Computed values

(101) surface of α-cristobalite SiO2 with 4.9 Q³ silanols/nm², band of the symmetric In-C stretch of CH3 bonded to In (one mode per cell) at the reacting site after the step O-SiMe3* + InMe3 → O-InMe2* + SiMe4 (earlier: SiMe3(NMe2) binds at O-H and loses NMe2 as HNMe2), 1.6 nm² cell / rev-vdW-DF2 (remark: such values missed their lab check in r2SCAN+rVV10; the product may have lower forms; less sure, as it couples to atoms that were held) / ν̃_harm 463 cm⁻¹
bare Ru(0001), band of the bend of CH bonded to two C, Pt and Ru (mixed with the C-C stretch of CH bonded to two C, Pt and Ru; the 2nd highest in wavenumber of 8 such; 2 modes per cell) at the reacting site after the step Pt(MeCp)Me3 → C9H15Pt* + H* (Pt(MeCp)Me3 dissociates at a C-H bond of the ring's methyl), 1.0 nm² cell / DFT (PBEsol) (remark: such values missed their lab check in r2SCAN+rVV10; the product may have lower forms) / intensity-weighted band centre (harmonic) 1268 cm⁻¹
α-GaN, lithium–iron complex (LiGa–FeGa), charge -2, Cs symmetry, local vibrational mode: the 2nd highest of 9, mostly of atoms other than the defect's Li / r2SCAN meta-GGA (remark: may lie within the host's longitudinal optical band) / ν_harm 750 cm⁻¹
bare InP(110), band of the symmetric C-H stretch of CH3 bonded to Si (3 modes per cell) at the reacting site after the step SiMe3(NMe2) → SiMe3* + NMe2*, 1.5 nm² cell / rev-vdW-DF2 (remark: the product may have lower forms) / intensity-weighted band centre (harmonic) 2907 cm⁻¹
uncovered (110) face of molybdenum, band of the antisymmetric N-C stretch of CH3 bonded to N (mixed with the rock of CH3 bonded to N; one mode per cell) at the reacting site after the step SiMe3(NMe2) → SiMe3* + NMe2*, 1.1 nm² cell / rev-vdW-DF2 (remark: such values missed their lab check in r2SCAN+rVV10; the product may have lower forms) / ν̃_harm 1080 cm⁻¹
zinc-blende GaAs in F-43m, hydrogen–arsenic complex (H_i–As_Ga), charge -1, C3v symmetry, local vibrational mode: the highest of 2, mainly a stretch of As-H / PBEsol at r2SCAN's lattice / ω_harm (64-site cell, 1 k-point) 1699 cm⁻¹
InGaZnO4 in P2/m, Al on Ga's site next to a vacancy of Ga, Ga and Zn ordered in rows, charge -3, C1 symmetry, local vibrational mode: the highest of 2 found about its light atoms, mainly a stretch of O-Al / RPBE at r2SCAN's lattice (remark: its lab check passed, but had no case like this) / ν_harm 797 cm⁻¹
otherwise bare Si(001)-2×1, band of the Si-H stretch of SiH bonded to two Ge and Si (one mode per cell) at the reacting site after the step SiH2* → SiH* + H* (bridging neighbouring atoms of two dimers in one row (Ge and Ge)), 2.4 nm² cell / r2SCAN+rVV10 (remark: the product may have lower forms) / ν̃_harm 2083 cm⁻¹ / anharmonic frequency (Morse estimate) 1997 cm⁻¹ / harmonic frequency ω of the deuterated analog (D for H) 1499 cm⁻¹
4H-SiC in P6_3mc, magnesium–boron complex (MgSi–BSi), 4H polytype, charge -1, C1 symmetry, local vibrational mode: the highest of 3, mostly of atoms other than the defect's B, in a phonon gap / HSE06 at r2SCAN's lattice (remark: its lab check passed, but had no case like this; the ground state's spin is unsure) / ν_harm 720 cm⁻¹
zinc-blende GaP in F-43m, hydrogen at an interstitial site (H_i), charge +1, C3v symmetry, local vibrational mode: the highest of 4, mainly a stretch of P-H / r2SCAN meta-GGA (remark: rough, as the stretch pulls hard on its neighbours) / ν_harm 2382 cm⁻¹ / ω_harm (64-site cell, 1 k-point) 2400 cm⁻¹ / harmonic wavenumber with deuterium substituted for the hydrogen atom of the defect 1705 cm⁻¹
amorphous Si3N4 with 4.3 NH2 and 4.3 NH per nm², band of the rock of NH2 bonded to Si (3 modes per cell) at the reacting site before the step N-H* + Hf(NMe2)4 → N-Hf(NMe2)3* + HNMe2, 1.2 nm² cell / r2SCAN+rVV10 (remark: such values missed their lab check in r2SCAN+rVV10; one small patch, and a learned potential made the glass) / intensity-weighted band centre (harmonic) 857 cm⁻¹ / harmonic frequency ω of the deuterated analog (D for H) 691 cm⁻¹
Ge-I, gallium–carbon complex (GaGe–CGe), at the measured lattice, charge -1, C3v symmetry, local vibrational mode: the 2nd highest of 2 / r2SCAN meta-GGA / ν_harm 520 cm⁻¹ / ω_harm (64-site cell, 1 k-point) 528 cm⁻¹ / vibrational frequency in the harmonic approximation with the defect's C labelled as ¹³C rather than ¹²C 501 cm⁻¹
bare AlN(10-10), band of the antisymmetric N-C stretch of CH3 bonded to N (mixed with the rock of CH3 bonded to N; the 3rd highest in wavenumber of 3 such; 2 modes per cell) at the reacting site after the step Hf(NMe2)4 → Hf(NMe2)3* + NMe2*, 0.9 nm² cell / HSE06-D3(BJ) (remark: the product may have lower forms) / intensity-weighted band centre (harmonic) 1070 cm⁻¹
cubic Y2O3, oxygen–oxygen complex (O_i–O_i), charge 0, C1 symmetry, local vibrational mode: the highest of 2, mainly a stretch of O-O / r2SCAN meta-GGA (remark: its lab check passed, but had no case like this) / ν_harm 943 cm⁻¹ / harmonic frequency with ¹⁸O replacing ¹⁶O at both O sites of the defect 922 cm⁻¹ / harmonic wavenumber ν̃ with oxygen-18 substituted for one oxygen-16 atom at a distance of 1.47 Å from the defect's oxygen 911 cm⁻¹
amorphous HfO2 slab bearing 6.7 OH per square nanometer of surface, band of the antisymmetric Hf-O stretch of O bonded to two Hf (mixed with the bend of OH bonded to two Hf; one mode per cell) at the reacting site after the step O-H* + HfCl4 → O-HfCl3* + HCl, 1.2 nm² cell / DFT (PBEsol) (remark: such values missed their lab check in r2SCAN+rVV10; one small patch, and a learned potential made the glass; the product may have lower forms) / ν̃_harm 766 cm⁻¹
2H-WS2 in P6_3/mmc, hydrogen–tantalum complex (H_i–Ta_W), 2H polytype, at the measured lattice, charge 0, C2v symmetry, local vibrational mode: the 4th highest of 4, mostly of atoms other than the defect's H, in a phonon gap / r2SCAN meta-GGA (remark: its lab check passed, but had no case like this) / ν_harm 204 cm⁻¹
clean α-Al2O3(0001) surface, gain peak (mostly the antisymmetric C-H stretch of CH3 bonded to Si) in the infrared difference spectrum (after less before, reacting groups only, field normal to the surface, 20 cm-1 line width) of the step SiMe2(NMe2)2 → SiMe2(NMe2)* + NMe2*, 1.4 nm² cell / r2SCAN+rVV10 (remark: such values missed their lab check in r2SCAN+rVV10; other bonds also changed, which the equation doesn't show; the product may have lower forms) / ν̃_harm 3127 cm⁻¹
CuAu-type In0.5Ga0.5As, beryllium-on-gallium substitution (BeGa), In and Ga in alternate (001) planes (the real alloy is mostly random), charge -1, D2d symmetry, local vibrational mode: the highest of 2, 2-fold degenerate / PBEsol at r2SCAN's lattice / ω_harm (64-site cell, 1 k-point) 448 cm⁻¹
uncovered (111) face of iridium, band of the C-H stretch of CH3 bonded to N (the lower in wavenumber of 2 such; 2 modes per cell) at the reacting site before the step SiMe3* → SiMe2* + Me* (earlier: SiMe3(NMe2) dissociates at its bond to NMe2), 1.0 nm² cell / DFT (PBEsol) (remark: such values missed their lab check in r2SCAN+rVV10) / intensity-weighted band centre (harmonic) 2690 cm⁻¹
B4 ZnO, silicon–silver complex (SiZn–AgZn), charge +1, C1 symmetry, local vibrational mode: the 3rd highest of 5 / r2SCAN meta-GGA (remark: its lab check passed, but had no case like this) / ν_harm 818 cm⁻¹ / harmonic LVM frequency ω with ³⁰Si instead of ²⁸Si as the defect Si atom 807 cm⁻¹ / ω_harm (¹⁶O→¹⁸O, one O at 1.67 Å from defect Si) 809 cm⁻¹